First-principles data

Task: estimate the r²SCAN+rVV10 result for rutile TiO2 with 3 Zr for Ti in 8 formula units (one quasi-random cell, stress-free, space group Cm, the ideal rutile cell's axes a ≤ b) (remark: not checked against measurements; undoped rutile TiO2 comes out much too soft; includes local shifts around the defects).
Answer: average Ti polar off-centering along a 0.003 Å, mean Ti polar displacement along the b axis 0.094 Å and mean Ti polar displacement along the c axis 0.000 Å

Task: estimate the RPBE//r²SCAN+rVV10 result for the reaction Zr(py)* + pyridine(g) → Zr(py)2* (py = pyridine) at the added Zr atom (originally bonded to 6 F) on β-ZrF4(100) with one added ZrF4 unit (1.54 nm² cell) (remark: not checked against measurements; a state may be metastable; crowded by its periodic images).
Answer: energy change on ligand uptake -0.31 eV

Q: What does HSE06 on r²SCAN geometries give for a Zn atom (bonded to 4 O at 1.91 to 2.03 Å) in a-InGaZnO (In:Ga:Zn = 1:4:1) (pristine, quenched model 1) (remark: such values missed their lab check; a learned potential made the glass)?
A: The ⁶⁷Zn quadrupole coupling constant (C_Q) is 26.3 MHz.

Q: What does BEEF-vdW on rescaled rev-vdW-DF2 geometries give for O in place of one Co atom 1.9 Å below the ferromagnetic Co(0001) surface (O relaxes off the site) (remark: the same calculation in rev-vdW-DF2 missed its lab check on pure metals; metastable, as the impurity lies over 1 eV lower away from the site)?
A: The substitution energy with O referenced to gas-phase H$_2$O minus H$_2$ and Co to ferromagnetic bulk Co is 3.27 eV and the energy change on moving the impurity to this site from an equivalent site 4.0 Å below the surface is 0.11 eV.